- NaHSe (Ama2, no. 40): N12 extinction coefficient at 193 nm 1.279, isotropically averaged refractive index n(λ → ∞) 1.788
- MgTaCo4Ga2 intermetallic (P4/mmm, no. 123), under uniaxial strain of +2.25% in the [110] direction: SevenNet-0 (machine-learned potential) E_strain 1.163 meV atom⁻¹, stress along the uniaxial loading direction (positive for tension) 1.242 GPa
- sodium gallium bromide Na4GaBr5 (C2/m, no. 12): PBEsol volume 26.7 Å^3/atom
- sodium tin bromide Na2SnBr4 (Cmmm, no. 65): PET-OMat-S (machine-learned potential) modulus of rigidity (Hill average) 6.99 GPa, polycrystalline Young's modulus (Hill) 17.37 GPa, Poisson's ratio (Voigt–Reuss–Hill average) 0.242, polycrystalline longitudinal sound velocity 2.419 km s⁻¹, transverse elastic wave velocity in the polycrystal 1.411 km s⁻¹, Debye temperature from elastic wave velocities 145.7 K
- GeH2ClI (Pna21): r2SCAN theoretical band gap 3.97 eV
- ScPt2Sn intermetallic (Cmcm, no. 63): PBEsol (remark: without LO-TO splitting) highest phonon wavenumber at q = 0 (without LO–TO splitting) 242 cm^-1
- WSbBi (I4/mmm): rev-vdW-DF2 volume 25.6 Å^3/atom
- Si3H10Cl2N2O4 (P-1): LDA theoretical band gap 4.31 eV